Calculated properties

Bi at the fcc Au Σ9 (221)[1-10] symmetric tilt GB, substitutional at the most open Au site, one solute per 0.77 nm²; r2SCAN meta-GGA (remark: this method missed its lab check); segregation energy ΔE_seg from a bulk Au substitutional site (negative if bound) -0.49 eV